Ta-doped SnO$_{2}$ (P42/mnm, 4.17% of Sn sites substituted, 1.1×10²¹ cm⁻³), neutral dopants in a periodic supercell, undoped r2SCAN lattice parameters, without SOC / r2SCAN (remark: not checked against measurements) / mean energy of the lowest Ta d level in the conduction band (above the valence band edge): 3.43 eV / bottom of the lowest Ta d level in the conduction band (above the valence band edge): 3.36 eV / top of the lowest Ta d level in the conduction band (above the valence band edge): 3.58 eV / filling of the lowest Ta d level in the conduction band: 0.0 % / share on Ta of the lowest Ta d level in the conduction band: 60 %
cleavage of the Si–O bond in Si(CH$_{3}$)(OH)$_{2}$-OSiH$_{3}$, a molecular model of low-k organosilicate glass, by aqueous H$_{3}$PO$_{4}$ + H$_{3}$O⁺, with 3 extra water molecules treated explicitly, 1 mol L⁻¹ preassembled etchant, via an associative pathway / PBE0-D3(BJ)/SMD//B3LYP-D4 (remark: this method missed its lab check) / Gibbs energy of the reactant complex relative to the separated reactants (25 °C): 4.4 kJ/mol / Gibbs energy of the first transition state relative to the separated reactants (Si-O forms and H transfer, 25 °C): 70.4 kJ/mol / Gibbs energy of the intermediate relative to the separated reactants (adduct, 25 °C): 64.7 kJ/mol / Gibbs energy of the second transition state relative to the separated reactants (Si-O breaks and H transfer, 25 °C): 68.9 kJ/mol / Gibbs energy of the product complex relative to the separated reactants (25 °C): 22.1 kJ/mol
bixbyite (Ia-3) In$_{2}$O$_{3}$ with a hydroxylated (111) face carrying bridging OH at an areal density of 3.4 nm⁻², adsorbed product of the step OH* + EtSH → SEt* + H2O, surface coverage 0.56 nm⁻² / r2SCAN on r2SCAN+rVV10 geometries (remark: the product may have lower forms) / shift of the vacuum level by the adsorbate (relative to the adsorbate-free surface): 0.04 eV
TiRe (space group Pm-3m), r2SCAN structure / r2SCAN+SOC / mean Fermi velocity: 7.40 ×10⁵ m/s
SiCl$_{3}$ adsorbed on the Si-terminated Mo$_{3}$Si(110) surface / optB88-vdW//rev-vdW-DF2 (remark: the same calculation in rev-vdW-DF2 missed its lab check) / formation energy (against HCl(g), SiH4(g) and H2(g)): -3.83 eV
gas-phase dissociative ionization e⁻ + GaMe(SMe) → Ga(SMe)⁺ + CH3 + 2 e⁻ / r2SCAN-D4//ωB97X-D3(BJ) (remark: not checked against measurements) / thermochemical threshold energy at 0 K: 9.48 eV
[Hf(HPO$_{4}$)(H$_{2}$O)$_{6}$]2+ cation in aqueous media, dodecahedral, singlet, ligand bound by 2 phosphoryl O, protonated at phosphoryl O; ligand, in any protonation state: phosphate / B3LYP-D4/C-PCM with no outer waters / highest harmonic wavenumber: 3807 cm-1
gaseous InMe2I, name: iododimethylindium / ωB97M-V without VV10//ωB97X-D3(BJ) (remark: not checked against measurements) / mean static electronic polarizability: 14.9 Å³
Mo_2 cluster on fluorinated α-Al$_{2}$O$_{3}$(0001) (15.3 bridging F/nm²), lowest total energy among the structures sampled, no cluster-surface reaction / r2SCAN+rVV10 (remark: this method missed its lab check) / binding energy per atom against isolated adatoms (positive if bound): 1.28 eV / energy to detach one atom as an isolated adatom: 2.55 eV / energy per atom relative to the bulk metal: 4.56 eV / binding energy per atom against free atoms (positive if bound): 1.42 eV
gas-phase dissociative electron attachment e⁻ + Zr(NEtMe)4 → Zr(NEtMe)3 + NEtMe⁻ / ωB97M-V//ωB97X-D3(BJ) (remark: not checked against measurements) / thermochemical threshold energy at 0 K: 3.28 eV
bare silicon (001) surface with a 2×1 reconstruction, band of the As-H stretch of AsH2 bonded to Ge (the lower in wavenumber of 2 such; one mode per cell) at the reacting site after the step AsH3(g) → AsH2* + H* (at neighbouring atoms of two dimers in one row (bare Ge and bare Ge)), cell area 2.4 nm² / PBEsol (remark: the product may have lower forms) / harmonic wavenumber: 2028 cm-1
(112)[1-10] STGB in rutile SnO$_{2}$ / r2SCAN (remark: not checked against measurements) / work of separation to the crystal's plain, relaxed faces: 3.17 J/m² / work of cleaving the perfect crystal on the boundary's planes: 4.65 J/m²
amorphous indium gallium oxide with an atomic In:Ga ratio of 3:1, O atom (neighbours Ga at 1.86 Å (which has 4 O), Ga at 1.92 Å (5 O), In at 2.14 Å (6 O)), non-defective cell, melt-quench realization 2, spectrum broadened by 1 eV, photon energies calibrated using the experimental ZnO peak / LAK with a full core hole on r2SCAN geometries (remark: not checked against measurements; a learned potential made the glass) / peak cross-section of the O K-edge absorption (1st of 5 peaks): 0.99 Mb / peak cross-section of the O K-edge absorption (2nd of 5 peaks): 0.77 Mb / peak cross-section of the O K-edge absorption (3rd of 5 peaks): 0.63 Mb / peak cross-section of the O K-edge absorption (4th of 5 peaks): 0.61 Mb / peak cross-section of the O K-edge absorption (5th of 5 peaks): 0.43 Mb
amorphous InGaZnO$_{4}$ with a low mass density of 4.75 g cm⁻³, Zn atom (bonded to 4 O; 2.63 Å from the defect) at interstitial H (charge -1; as a hydroxyl; nearest metals Ga at 2.4 Å, Zn at 2.6 Å, In at 2.6 Å, Ga at 3.0 Å and Ga at 3.1 Å) / r2SCAN (remark: such values missed their lab check; a learned potential made the glass; metals trap two of the electrons, and in HSE06 such forms are almost never as stable as charge +1; includes a lasting rearrangement of the glass) / quadrupole coupling C_Q of ⁶⁷Zn: 51.9 MHz / field-gradient asymmetry η: 0.42
amorphous Ta$_{2}$O$_{5}$ film surface with an areal OH density of 4.7/nm², reaction O-H* + Ru(EtCp)2 → O-Ru(EtCp)* + EtCpH (Ru(EtCp)2 = bis(ethylcyclopentadienyl)ruthenium) at a full inhibitor layer of acetylacetone (enol) (bound by Hacac + OH* → C5H7O2* + H2O; 3.1 per nm²), less one molecule per cell,, 1.27 nm² supercell, gas pressure 10 Pa / transition-state theory on optB88-vdW//r2SCAN+rVV10 (remark: not checked against measurements; a lower path may exist; one patch of a glass that a learned potential made; the slab has a lower form; with estimated vibrations) / log10 of the net rate per site in s⁻¹, ignoring competing reactions (150 °C): -15.3 / log10 of the net rate per site in s⁻¹, ignoring competing reactions (250 °C): -12.0 / log10 of the net rate per site in s⁻¹, ignoring competing reactions (350 °C): -10.5
an isolated pair of neutral S and Cl atoms, lowest electronic state found, relative to the separate atoms / scalar-relativistic MP2 (remark: not checked against measurements) / interaction energy (0.15 Å apart): 9747.5 eV / interaction energy (0.2 Å apart): 5606.1 eV / interaction energy (0.25 Å apart): 3532.7 eV / interaction energy (0.3 Å apart): 2414.1 eV / interaction energy (0.35 Å apart): 1752.3 eV / interaction energy (0.4 Å apart): 1247.4 eV
bcc Mo Σ3 (111)[1-10] symmetric tilt GB with Ta at the boundary, substituted for Mo, areal solute concentration 2.91 atoms/nm² / r2SCAN + Landauer transport (remark: this method missed its lab check on pure metals' clean boundaries; the solute hardly binds there; the solute's site lies off the boundary plane; may not be converged) / specific resistance added to the clean boundary's: 0.019 fΩ m² / specific resistance: 0.805 fΩ m² / mean electron reflection probability: 49.4 % / Landauer conductance per area: 0.6128 ×10¹⁵ S/m²
rearranged form of bare C54-TiSi2(001), after adsorbing 11.5 Cl per nm², 1.57 nm² surface cell / r2SCAN+rVV10 (remark: a rebuilt layer, which a real surface needn't reach; from a provisional projection) / mean ICOHP of the intact back bonds to Si, Ti before the modification (surface Si bonded to 1 Cl of the added atoms): -3.22 eV / mean ICOHP of the intact back bonds to Si, Ti after the modification (surface Si bonded to 1 Cl of the added atoms): -2.46 eV
bare Ir(111) slab, surface Ir atom (bonded to 9 Ir, and to N of the adsorbate; 0.1 Å above the adsorbate-free surface's top heavy atom; one of 3 alike) beside intact adsorbed NO, surface coverage 0.98 nm⁻² / r2SCAN+rVV10 / shortest bond length Ir-Ir: 2.67 Å / longest bond length Ir-Ir: 2.80 Å / bond length Ir-N (to the adsorbate): 2.05 Å
the reaction CH3C(C)C(C)CH2* + O* → CH2C(C)C(C)CH2* + OH* on Ru(10-15) / rev-vdW-DF2 / C-H distance in the transition state (breaking bond): 1.48 Å / H-O distance in the transition state (forming bond): 1.35 Å / magnitude of the transition state's imaginary frequency (rigid slab): 1512 cm-1 / net Bader charge on the adsorbate in the transition state: -1.99 e / zero-point correction to the forward barrier: -0.17 eV
polar orthorhombic (Pca21) HfO2 with Mn on 6.25% of the cation sites and compensating vacancies on 3.12% of the O sites, stress-free, one quasi-random Hf30Mn2O62 cell, uniform polarization reversal through the tetragonal structure / LDA (remark: the same calculation in r2SCAN+rVV10 missed its lab check; real films switch at far lower fields) / intrinsic coercive field from the path's steepest slope (forward): 13.3 MV/cm / intrinsic coercive field from the path's steepest slope (backward): 9.6 MV/cm
gaseous GeBr3 / PBE0-D3(BJ) / Ge-Br distance (centre to ligand): 2.311 Å / intrinsic atomic orbital charge on the central Ge: 0.56 e / Bader charge on the central Ge: 1.22 e
a-Ga-Zn-O (Ga:Zn = 5:1) containing an H_i defect, q = -1, hydroxyl site: O coordinated by Ga (1.87 Å), Zn (2.01 Å), Zn (2.19 Å), next O 1.48 Å away from H / r2SCAN (remark: a learned potential made the glass; this method's wavenumbers just missed their lab check) / harmonic O-H stretch wavenumber: 2517 cm-1 / O-H bond length: 1.027 Å / Bader charge of H: 0.63 e
the reaction MoOCl4* → MoOCl3* + Cl* on Si-terminated hexagonal MoSi2(10-11) / rev-vdW-DF2 (remark: it probably has a faster way to split) / Mo-Cl distance in the transition state (breaking bond): 3.38 Å / magnitude of the transition state's imaginary frequency (rigid slab): 19 cm-1 / net Bader charge on the adsorbate in the transition state: -2.42 e / zero-point correction to the forward barrier: -0.01 eV